Calculated properties

DD-PBE0 on HSE06 geometries gives Al(Si)–Si(C) in 4H-silicon carbide (4H polytype, charge 0, spin 1/2, on the quasi-cubic site of C and the quasi-cubic site of Si, about C3v symmetry, nucleus: Si with 3 Si at 2.16 to 2.17 Å and 1 Al at 2.36 Å, part of the defect and with the most spin) (remark: the isotropic part lacks core polarization) an isotropic ²⁹Si hyperfine coupling a of -126 MHz and an axial ²⁹Si hyperfine coupling b (A∥ = a + 2b) of -59.9 MHz.
DD-PBE0 on HSE06 geometries predicts that S(Si)–S(Si) in c-silicon (charge +1, spin 1/2, about D3d symmetry, nucleus: Si with 4 Si at 2.35 to 2.37 Å, 2.36 Å from the atom with the most spin, mean of 12 alike) (remark: probably depends on the cell's size; sensitive to the k-mesh; the isotropic part lacks core polarization) has an isotropic ²⁹Si hyperfine coupling a of 2.93 MHz and an axial ²⁹Si hyperfine coupling b (A∥ = a + 2b) of -0.31 MHz.